PBE+D3(BJ) run on trigonal Al2GaSb2As (P3m1, no. 156) finished: stiffness matrix element C44 = 27.52 GPa, Poisson's ratio (Hill) = 0.273, Vickers hardness H_V from an empirical formula = 4.546 GPa, isotropic aggregate V_P = 4.633 km/s, polycrystalline transverse sound velocity = 2.588 km/s, Debye temperature derived from elastic moduli = 285.1 K
vdW-DF-cx run on cubic zirconium mononitride (ZrN) (Fm-3m, no. 225), lattice fixed to that of TiN finished: stiffness matrix element C44 = 127.5 GPa, Poisson's ratio (Hill) = 0.325, isotropic aggregate V_P = 10.30 km/s, polycrystalline transverse sound velocity = 5.248 km/s, Debye temperature derived from elastic moduli = 828.6 K; vs observed: unstrained ZrN (B1, Fm-3m): Debye temperature 515 K (calorimetric, computed per mole of metal atoms, not per mole of all atoms, low-temperature specific heat)
PET-OMAD-S (machine-learned potential) run on hexagonal Mg6GaSb (P-6m2, no. 187) finished: stiffness matrix element C44 = 10.07 GPa
PET-OMat-S (machine-learned potential) run on tetragonal ordered Ga0.875Al0.125Sb (P-4m2, no. 115) finished: stiffness matrix element C44 = 37.44 GPa